Simulation summary

| crystal | symmetry | system | method | remark | result |
|---|---|---|---|---|---|
| Sr2Pt3PdAl4 | P-4m2 | neutral Al vacancy (site 1 of 3), 30-atom cell | LDA | - | DOS within ~0.4 eV of EF 0.469 states/eV per atom |
| ordered Sc7Hf0.5Ti0.5 | Amm2, #38 | neutral V_Sc center (site 7 of 7), 32-atom supercell | r2SCAN+SOC | - | DOS within ~0.4 eV of EF 1.560 states/eV per atom |
| alpha-Pt2Si | - | - | mBEEF | doubtful | DOS within ~0.4 eV of EF 0.270 states/eV per atom |
| V2WTa2C5 | R3m, #160 | - | r2SCAN+rVV10 | - | DOS within ~0.4 eV of EF 0.453 states/eV per atom |
| TaCu3Zn2 | P4/mmm, #123 | neutral V_Ta center, 24-atom supercell | HISS | - | DOS within ~0.4 eV of EF 0.336 states/eV per atom |
| La3Co2In4 | P3, #143 | Hg_In center (next to 3 In and 6 La), site fraction 1/12 | mBEEF | doubtful: the result may owe much to the strain of another method's geometry | DOS within ~0.4 eV of EF 0.761 states/eV per atom |
| LaAuAs | P63/mmc | Si substituting for As, 1 in 8 | mBEEF | - | DOS within ~0.4 eV of EF 0.607 states/eV per atom |
| Hf4RhPd3 | Pm, #6 | Ag_Pd center (site 2 of 3), site fraction 1/12 | r2SCAN | - | DOS within ~0.4 eV of EF 0.722 states/eV per atom |
| MoN | P63/mmc, #194 | Pb_Mo center (site 2 of 2), site fraction 1/16 | r2SCAN | - | DOS within ~0.4 eV of EF 0.440 states/eV per atom |
| CaYPd6 | P4/mmm, #123 | - | SCAN+rVV10 | - | DOS within ~0.4 eV of EF 0.716 states/eV per atom |
| Fe3SnC | Pm-3m, #221 | As_Sn center, site fraction 1/8 | LDA | - | DOS within ~0.4 eV of EF 1.097 states/eV per atom |
| Co4PdSe8 | I-4m2, #119 | - | OFR2 | - | DOS within ~0.4 eV of EF 0.571 states/eV per atom |
| Ba3FeTa2O9 | P-3m1, #164 | neutral V_O center (next to 2 Ta), 30-atom supercell | r2SCAN | - | DOS within ~0.4 eV of EF 0.128 states/eV per atom; spin polarization near the Fermi level -55.76 %; total magnetic moment per cell 7.613 μB; largest local magnetic moment (spin contribution) 3.556 μB |
| LaMn2BSi2 | P4/mmm, #123 | C_B center, site fraction 1/4 | MVS | doubtful: the result may owe much to the strain of another method's geometry | DOS within ~0.4 eV of EF 0.439 states/eV per atom; spin polarization near the Fermi level -23.03 %; total magnetic moment per cell 19.76 μB; largest local magnetic moment (spin contribution) 2.801 μB |
| Mg2IrSi2 | P4/mbm | neutral Si vacancy, 40-atom cell | HSE06 | - | DOS within ~0.4 eV of EF 0.193 states/eV per atom |
| Ti2Si | I4/mcm, #140 | - | PBEsol | - | DOS within ~0.4 eV of EF 0.639 states/eV per atom |
| RuCo3Si8 | Fmmm | neutral Si-on-Co antisite (site 2 of 2), 24-atom cell | r2SCAN | - | DOS within ~0.4 eV of EF 0.289 states/eV per atom |
| La5Ag2Sn | I4/mcm, #140 | - | r2SCAN+SOC | - | DOS within ~0.4 eV of EF 1.191 states/eV per atom |
| Ni3Ge2 | P2/c | As substituting for Ge (6-fold site), 1 in 12 | HSE06 | - | DOS within ~0.4 eV of EF 0.327 states/eV per atom |
| Au3Ag2In4 | P3m1, #156 | neutral Ag_Au center (next to 1 Ag and 7 In), 36-atom supercell | LDA | - | DOS within ~0.4 eV of EF 0.359 states/eV per atom |
| Ru3Pt5 | P4/mmm, #123 | Ag_Ru center (site 2 of 2), doped with 16.7% silver | rMS-RPBEl | - | DOS within ~0.4 eV of EF 1.237 states/eV per atom |
| Ti3Ir2CoIn2Al | Amm2, #38 | - | r2SCAN | - | DOS within ~0.4 eV of EF 0.463 states/eV per atom; spin polarization near the Fermi level 5.08 %; largest local magnetic moment (spin contribution) 0.705 μB |
| Mo4InGeC2 | P-6m2, #187 | Cl_C center, site fraction 1/8 | LDA | - | DOS within ~0.4 eV of EF 0.567 states/eV per atom |
| LaPd2Ga | R-3m, #166 | Al_Ga center, site fraction 1/8 | HSE06 | - | DOS within ~0.4 eV of EF 0.436 states/eV per atom |